SiBr4/monoclinic HfO2(-111) adsorption system, bare surface, coverage 0.76 per nm², intact by HSE06-D3//r2SCAN+rVV10 (remark: not checked against measurements; at best metastable, as a reacted form is lower in r2SCAN+rVV10; a bond of the surface opens) → adsorption energy, defined as E(adsorbate/surface) − E(surface) − E(free adsorbate) -1.71 eV
ZnSe (F-43m) with P on 1.56% of the Se sites (3.4×10²⁰ cm⁻³), periodic array of neutral dopants, at the undoped r2SCAN lattice, no spin-orbit coupling by LAK on r2SCAN geometries (remark: the same calculation in HSE06 missed its lab check) → absorption-edge blueshift 0.107 eV, m*_h,opt 0.830 m0, bare free-carrier plasmon energy 0.755 eV
clean InAs(111)B-(2×2) surface, neutral Sb atom on As's site, 1.92 nm² cell by r2SCAN+rVV10 → mean length of the Sb atom's bonds to the host (in an adatom's place) 2.66 Å, mean length of the Sb atom's bonds to the host (in the top atomic layer (a site that bears an adatom)) 2.78 Å, average Sb bond length to host neighbours at a threefold surface-layer site 2.79 angstrom, average Sb–host bond length for Sb in the third atomic layer 2.80 angstrom, average bond length between Sb and its host neighbors in the fifth atomic layer 2.78 angstrom
amorphous In-Zn oxide (In:Zn = 1:2), Zn atom (bonded to 4 O and 1 H; to 5 O without the defect; 1.94 Å from the defect) at an O vacancy holding one H (charge -1; as H on metal; the missing O was bonded to 2 In and 2 Zn; nearest metals In at 1.9 Å, Zn at 2.1 Å, Zn at 2.1 Å, In at 2.2 Å and Zn at 3.5 Å) by r2SCAN (remark: such values missed their lab check; a learned potential made the glass; it may ionize in a larger cell; metals trap two of the electrons, and in HSE06 such forms are almost never as stable as charge +1) → QCC C_Q for Zn-67 21.3 MHz, asymmetry parameter of the nuclear quadrupole interaction 0.43
Cl diffusing along the Σ11 (113)[1-10] STGB of fcc Cu by RPBE (remark: the same calculation in r2SCAN missed its lab check) → ΔE_seg (reference: most stable solute site in bulk Cu, negative = segregation favored) -0.42 eV
wet-etch step in which HF in water breaks the Sc-O bond of the Sc2O3 cluster model ScCl2(H2O)-OSc(OH)2(H2O), 3 further explicit waters, etchant at 1 mol/L, a path on which the metal first binds the new group by LC-ωPBE-D3(BJ)/SMD//B3LYP-D4 (remark: this method missed its lab check; the change with temperature is unreliable; the metal has fewer neighbors than in many solids, so may react far more easily than its film; the metal may hold too few waters; ωB97M-V's barriers on metals are below measured ones; forms with a further bridge, which can be much lower, were left out) → log10 of the pseudo-first-order Eyring rate constant per bond in s⁻¹ at 80 °C and 1 mol/L etchant 4.5
AlN (wurtzite), Be content 4.17% and Zr content 4.17% of cation sites, stress-free, one quasi-random Al44Be2Zr2N48 cell, uniform polarization reversal through the layered hexagonal structure by PBEsol (remark: not checked against measurements) → ΔE_sw (switching barrier) 169.8 meV per formula unit, energy of the switched state relative to the initial state, with the dopant sites unchanged -0.6 meV per formula unit, P_s along c (ΔP/2) 131.0 μC/cm2
decomposition of surface-bound HCOOH to surface-bound CHOH and O on Ru(0001) with 4.9 coadsorbed C2H5 per nm², 1.02 nm² cell by optB88-vdW//rev-vdW-DF2 (remark: not checked against measurements; the layer rearranges into a higher form than its reference, and a lower one may exist; an adsorbed state may be short-lived; the layer has a lower arrangement that the search missed; the search may have missed a lower arrangement of the layer) → surface reaction energy ΔE, each adsorbate in its own cell -0.43 eV
Al3Li (space group Pm-3m), interstitial N next to a vacancy of Li by r2SCAN → defect relaxation volume (216-site supercell) -2.7 Å^3, separation between the defect atom and its nearest Al neighbour 1.94 angstrom, offset of the N atom from the centre of the vacant lattice site 2.06 angstrom, QTAIM charge of the N defect atom -2.71 e
amorphous oxide with a metal composition of In:Ga:Zn = 2:1:3, Zn atom (neighbours O at 1.88, 1.92, 2.10 and 2.11 Å; nearest metal Zn at 2.76 Å; 2.46 Å from the defect) at interstitial H (charge +1; as a hydroxyl; nearest metals Zn at 2.4 Å, Zn at 2.5 Å, Zn at 2.6 Å, Ga at 2.9 Å and Zn at 3.2 Å) by LAK ΔSCF on r2SCAN geometries (remark: not checked against measurements; a learned potential made the glass; includes a lasting rearrangement of the glass; without the cell's charged background, about 0.2 eV higher per unit of positive charge) → Zn 2p chemical shift in binding energy, referenced to the average of all Zn sites in the defect-free film -0.04 eV
amorphous oxide with a metal composition of In:Ga:Zn = 1:3:2, O atom (bonded to 3 Ga at 1.84 to 1.96 Å), defect-free, quenched sample 8 by r2SCAN with semicore states (remark: such values missed their lab check; a learned potential made the glass) → ¹⁷O quadrupolar coupling constant C_Q 4.10 MHz
P at the coherent interface of Cu(111) with two sheets of h-BN, one solute atom per 0.66 nm², matched at 1:1 surface cells, rotated by 0°, BN strained by 0.7% and 0.7% by rev-vdW-DF2 (remark: the same calculation in r2SCAN missed its lab check; an idealized interface, with no sites tried inside the BN) → Rice-Wang change in cleavage work per impurity atom (negative when embrittling), impurity left on the Cu side of the cleaved interface 0.03 eV
gas-phase dissociative electron attachment e⁻ + YEt2(NH2) → YEt2⁻ (rearranged) + NH2 by r2SCAN-D4//ωB97X-D3(BJ) (remark: not checked against measurements) → thermochemical reaction threshold ΔE(0 K) 3.49 eV
amorphous oxide with a metal composition of In:Ga:Zn = 2:1:2, O atom (neighbours Zn at 1.94 Å (which has 4 O), Zn at 1.95 Å (5 O), Zn at 1.96 Å (4 O), Zn at 2.02 Å (4 O)), defect-free, quenched sample 5 by r2SCAN ΔSCF (remark: not checked against measurements; a learned potential made the glass) → O 1s chemical shift in binding energy, referenced to the average of all O sites in the defect-free film 0.24 eV
a-InZnO (In:Zn = 2:1), Zn atom (bonded to 4 O; 3.00 Å from the defect) at interstitial H (charge -1; as H on metal; nearest metals Zn at 1.6 Å, Zn at 2.2 Å, Zn at 2.7 Å, In at 2.8 Å and Zn at 3.0 Å) by r2SCAN (remark: not checked against measurements; a learned potential made the glass; usually not the lowest form at this charge; includes a lasting rearrangement of the glass; without the cell's charged background, about 0.2 eV higher per unit of positive charge; with the core hole its sign may differ) → Zn 1s BE shift (initial state only) vs. mean Zn BE of the defect-free film -0.11 eV, initial-state Zn 1s core-level shift (CLS) from the same atom's binding energy in the pristine structure -0.09 eV
H interstitial near the a-SiO2/β-Ga2O3(-201) interface, 5.2 Å into the β-Ga2O3 from interface 1, bonded to 1 O at charge +1, bonded to 1 Ga at charge -1 by r2SCAN (remark: one site in one model; the H stays a proton, with its electrons on the stack's own atoms; its depth differs with its charge; the same calculation in HSE06 missed its lab check) → effective U for charge state 0 -1.66 eV
gas-phase dissociation MnCp(CO)(NH3)⁻ (in loosely held pieces) → MnCp(CO)⁻ + NH3 by ωB97M-V//ωB97X-D3(BJ) (remark: not checked against measurements; spin-contaminated) → ΔE_diss(0 K) 0.28 eV
a-InGaO (In:Ga = 2:1), In atom (bonded to 5 O; 3.57 Å from the defect) at an O vacancy holding one H (charge +1; as H on metal; the missing O was bonded to 2 In and 1 Ga; nearest metals Ga at 2.0 Å, In at 2.1 Å, In at 2.2 Å, In at 3.4 Å and In at 3.6 Å) by r2SCAN (remark: not checked against measurements; a learned potential made the glass; includes a lasting rearrangement of the glass; without the cell's charged background, about 0.2 eV higher per unit of positive charge; with the core hole its sign may differ) → In 1s BE shift (initial state only) vs. mean In BE of the defect-free film 0.11 eV, initial-state In 1s core-level shift (CLS) from the same atom's binding energy in the pristine structure 0.07 eV
the aqueous cleavage of the Ge-Ge bond of Ge(GeH3)(OH)2-GeH3 (a cluster model of germanium) by water, 1 further explicit water, in pure water, direct path with no adduct by ωB97M-V/SMD//B3LYP-D4 (remark: this method missed its lab check; ωB97M-V's barriers for Ge and SiGe are far above those from measured etch rates) → gas-phase electronic contribution to the activation free energy at 25 °C 127.4 kJ mol⁻¹, solvation part of ΔG_act (continuum model, T = 25 °C) -13.9 kJ mol⁻¹, zero-point correction to the Gibbs free energy barrier at 25 °C 2.3 kJ mol⁻¹, ΔH_therm contribution to ΔG‡(25 °C) -1.9 kJ mol⁻¹, entropy term (-TΔS) of the free energy barrier at 25 °C 39.3 kJ mol⁻¹
CH3NCHCCH2 adsorbed on Al/Cu-terminated θ-CuAl2(101) by optB88-vdW//rev-vdW-DF2 (remark: the same calculation in rev-vdW-DF2 missed its lab check) → formation energy taking CH4(g), NH3(g) and H2(g) as reference states 3.75 eV
reactant complex of the gas-phase reaction MoH2Cp2 + SiCl(OSiH3)3 → MoHCp2Cl + SiH(OSiH3)3, singlet; second reactant: a molecular model of a chloride; surface modeled: silica by ωB97X-D3(BJ) → d(Mo–H) for the bond broken by the reaction 1.67 angstrom, Mayer bond order of the Mo–H bond broken in the reaction 0.81, d(Si–Cl) for the bond broken by the reaction 2.06 angstrom, Mayer bond order of the Si–Cl bond broken in the reaction 1.09, d(Mo–Cl) for the bond formed by the reaction 4.72 angstrom, Mayer bond order of the Mo–Cl bond formed in the reaction 0.00
pristine Co(0001), Cl atom (bonded to W, and to 2 Co of the surface; one of 3 alike) of intact adsorbed WCl5, coverage 1.19 per nm² by r2SCAN on r2SCAN+rVV10 geometries → net Bader charge of the chlorine atom in the ground state -0.55 e, final-state Bader charge of Cl, including the core-hole charge -0.05 e, core-hole-induced increase in the adsorbate's Bader electron count (overestimates CT) 0.67, range (max − min) of Cl 2p3/2 shifts over like atoms in the initial-state approximation 0.21 eV
niobium disilicide (space group No. 180), C40 structure, in tension along [10-10], other stresses relaxed by RPBE → true tensile stress σ at ε = 1% 3.01 GPa, true tensile stress σ at ε = 2.5% 7.09 GPa, true tensile stress σ at ε = 5% 12.8 GPa, true tensile stress σ at ε = 7.5% 17.2 GPa, true tensile stress σ at ε = 10% 20.4 GPa, true tensile stress σ at ε = 12.5% 22.5 GPa
conversion of Ni(CH3N(CH3)CH2CHN(CH3)CH3)Cl2* to NiCl2* plus CH3N(CH3)CH2CHN(CH3)CH3* on the NiAl(100) slab terminated by aluminum by harmonic transition-state theory on optB88-vdW//rev-vdW-DF2 (remark: the same calculation in rev-vdW-DF2 missed its lab check on barriers; the saddle has no imaginary mode on a rigid slab; an earlier saddle may be higher) → log10 k_f(200 °C) in s⁻¹ 10.8, log10 k_f(300 °C) in s⁻¹ 11.2, log10 k_f(400 °C) in s⁻¹ 11.5, base-10 logarithm of the per-site reverse rate constant in s⁻¹ at 300 °C and unit coverages 9.1